DFT results

UN (Fm-3m); SCAN; formation energy per atom: -1.3 eV atom⁻¹ [measured: formation enthalpy -68.5 kcal/mol, or -1.49 eV/atom (rock-salt (B1), 298 K)]